Simulation summary

Compound; System; Functional; Remark; ΔE_seg, most stable site, referenced to the like site in bulk TiSi₂ (negative for binding) [eV]
substitutional Al on Ti sites at the (113) twin boundary in C54 TiSi₂; areal solute density 1.4 atoms/nm², lattice parameters ordered a < b < c; RPBE; not checked against measurements; -1.26